r²SCAN+rVV10 predicts that trigonal Sr2SF2 (space group P-3m1, No. 164) has a density of 3.99 g/cm3, an energy above the convex hull of competing phases of 18 meV/atom and a cohesive energy per atom of 5.30 eV/atom.
HSE06+D3 gives tetragonal YBiO4 (space group P4/nbm, No. 125) a heat of formation of -2.12 eV/atom.
r²SCAN predicts that the (0001) surface of rhombohedral Ti2MoTe2S4 (space group R-3m, No. 166) has a γ_surf of 0.04 J m⁻².
r²SCAN gives orthorhombic Ba2AlNbO6 (space group Pmc21, No. 26) a heat of formation of -3.07 eV/atom.
r²SCAN gives orthorhombic Nb (space group Pnma, No. 62) a shear modulus μ of 32 GPa and a Young's modulus E of 91 GPa. Measurements on Nb (Im-3m) find a Young's modulus of 103 GPa. Measurements on Nb (bcc, Im-3m) find a shear modulus of 37.5 GPa (polycrystal, 298 K).
r²SCAN+rVV10 gives the (151) surface of Tb5Ag2Sb (space group Fmmm) a γ_surf of 1.16 J m⁻².
HSE predicts that Ca3Ga2As2S2 (space group R-3m) has a calculated minimum direct energy gap of 1.52 eV and a calculated Eg (with SOC) of 1.38 eV.
GGA-PBEsol gives the (11-1) surface of TiAl2 (space group C2/m) a workfunction of 4.48 eV.